Q: What does DFT-PBEsol give for the copper zirconium hydride CuZrH6 (space group R-3m, #166)?
A: The mean density of states in a window of roughly ±0.2 eV centred on E_F is 0.157 states/eV per atom.

Q: What does DFT-PBEsol give for PbCdSSe (space group P3m1, #156)?
A: The electron effective mass is 0.27 m_0.

Task: estimate the DFT-PBE result for delta-titanium dihydride (space group Fm-3m, #225) (-2.25% biaxial strain in the (110) plane) (remark: without LO-TO splitting).
Answer: maximum zone-center phonon frequency (no LO-TO splitting) 1358 1/cm

Q: What does DFT-PBEsol give for MoSiC2 (space group P3m1, #156) (remark: doubtful: the average over energy may be far from the value at the Fermi level itself, and can even change the other way)?
A: The mean density of states in a window of roughly ±0.2 eV centred on E_F is 0.305 states/eV per atom.